Compound; Space group; System; Functional; Remark; Result
a-Al2O3 (7.2 OH/nm²); -; "reaction O-[C10H23Si]* + MoCl5 → O-MoCl4* + [C10H23Si]Cl at a full inhibitor layer of (dimethylamino)dimethyl(octyl)silane (bound by SiMe2(nOct)(NMe2) + H* → SiC10H23* + C2H7N; 2.7 per nm²), less one molecule per cell,, 1.11 nm² periodic slab model"; r²SCAN+rVV10; "not checked against measurements; energies may be too low, as the slab itself rearranged; one patch of a glass that a learned potential made; the separated products may be too high; the slab has a lower form"; ΔE, separated reactants → separated products -0.50 eV
bare Ru(0001); -; "methoxo(methyl)bis(methylcyclopentadienyl)hafnium adsorbed on a full inhibitor layer of butylphosphonic acid (bound by BuPO3H2 → PC4H10O3* + ½ H2; 5.7 per nm²), less one molecule per cell,, 1.57 nm² cell, gas at 10 Pa"; transition-state theory on rev-vdW-DF2//r²SCAN+rVV10; "not checked against measurements; the reference layer relaxed to a lower form; with estimated vibrations"; log10 θeq of the intact molecule at 250 °C, neglecting reactions -8.8
hydroxylated m-HfO2(-111) slab with 2.3 singly coordinated and 2.3 bridge-bonded OH groups per nm² of surface; -; C atom (bonded to 3 H and C) of intact adsorbed EtSH, areal coverage of 0.76 per square nanometer; HSE06 ΔSCF on r²SCAN+rVV10 geometries; its lab check passed, but had no case like this; EB(C 1s) (adsorbate-free surface E_vac = 0, calibrated to one experimental line) 290.20 eV
TiCl4 on hydroxylated w-ZnO(0001) with 5.6 bridge-bonded OH per nm²; -; coverage 0.92 × 10¹⁴ cm⁻², molecular state; ωB97M-V//r²SCAN+rVV10; "not checked against measurements; the slab has an unscreened polarization field; a bond of the surface opens"; energy of adsorption, negative when adsorption is favorable -3.88 eV
Al2O3 on Si(001) with an interfacial SiO2 layer; -; "O atom (bonded to 1 Si at 1.64 Å and 2 Al at 1.87 to 1.92 Å; 0.5 Å into the amorphous SiO2 from the SiO2/Al2O3 interface nearest the channel's lower face) in a stack"; r²SCAN ΔSCF on HSE06 geometries; "atoms' shifts narrowly missed their lab check; one small model of the interface"; O 1s binding energy minus its mean inside the amorphous SiO2 on the top side of the channel 0.18 eV
unsupported (110) nanosheet comprising 8 cationic layers of orthorhombic Pca21-ZrO2; -; polar axis ∥ c, surface O-to-Cl exchange (2 Cl per O) at a coverage of 1 exchanged O per 37 Å² on each face; r²SCAN+rVV10; not checked against measurements; "average bond length in cation layer 1 from the surface (averaged over both surfaces) 2.173 Å; average bond length in cation layer 2 from the surface (averaged over both surfaces) 2.139 Å; average bond length in cation layer 3 from the surface (averaged over both surfaces) 2.146 Å; average bond length in cation layer 4 from the surface (averaged over both surfaces) 2.145 Å"
InMe3 adsorbed on dried amorphous SiO2, with strained, exposed Si and 1.4 free OH per nm²; -; coverage 0.69 per nm², intact; ωB97M-V//r²SCAN+rVV10; "the same calculation in r2SCAN+rVV10 missed its lab check; one small patch, and a learned potential made the glass; the surface is metastable, as it has a lower form; at best metastable, as a reacted form is lower in r2SCAN+rVV10"; energy of adsorption, negative when adsorption is favorable -0.84 eV
Al3Lu; Pm-3m, #221; anti-site disordering, S_LRO = 0.00, versus 1 for the ordered crystal and 0 for random site occupancy, static ions, orientational average; r²SCAN + Kubo-Greenwood on PBEsol geometries; "not checked against measurements; the lattice partly rebuilt itself on relaxing; a cell changed shape, which a film might not allow"; residual (zero-temperature) resistivity 107 μΩ cm
Mo substituting for Si at the coincidence interface of tetragonal MoSi2(110) with Ta-terminated WC-type TaN(0001); -; Γ = 1/0.71 nm⁻² (antisite atoms), 4:9 surface-cell registry, azimuthal rotation 0.1°, TaN strained 2.8% and 2.5%; r²SCAN; "not checked against measurements; an idealized interface, with no sites tried inside the TaN; the host has moments that may be an artifact; the conductor would break within itself first"; free-surface segregation energy in MoSi2, antisite on the MoSi2 fracture surface, referenced to a bulk substitutional site (negative if bound) -3.05 eV
bare (111)-oriented copper surface; -; "I atom (bonded to 3 Cu of the surface; one of 2 alike) of intact adsorbed SiH2I2, areal coverage of 1.14 per square nanometer"; r²SCAN on r²SCAN+rVV10 geometries; "partly dissociated, with a bond stretched by over 18%; at best metastable, as a reacted form is lower"; "Bader atomic charge q(I) in the electronic ground state -0.31 e; Bader charge of I with the core hole (hole charge included) 0.04 e; core-hole-induced increase in the adsorbate's Bader electron count (overestimates CT) 0.70"
bare Mo(110); -; "reaction [C5H7O2]* + Mo(MeCp)(CO)2(NO) → [C5H7O2]Mo(MeCp)(CO)(NO)* + CO (Mo(MeCp)(CO)2(NO) = dicarbonyl(methylcyclopentadienyl)(nitrosyl)molybdenum) at a full inhibitor layer of acetylacetone (enol) (bound by Hacac → C5H7O2* + ½ H2; 3.3 per nm²), 1.54 nm² cell"; r²SCAN+rVV10; "not checked against measurements; an unconfirmed saddle"; "ETS relative to the separated reactants 2.02 eV; activation barrier relative to the adsorbed state 2.67 eV"
Co (0001), bare; -; "bis(ethylcyclopentadienyl)ruthenium adsorbed on a full inhibitor layer of ethanol (bound by EtOH → C2H5O* + ½ H2; 5.4 per nm²), less one molecule per cell,, 1.47 nm² periodic slab model"; transition-state theory on optB88-vdW//r²SCAN+rVV10; "not checked against measurements; the reference layer relaxed to a lower form; with estimated vibrations"; "lg(k_des/s⁻¹), molecular desorption, T = 150 °C 10.3; lg(k_des/s⁻¹), molecular desorption, T = 250 °C 11.9; lg(k_des/s⁻¹), molecular desorption, T = 350 °C 12.9"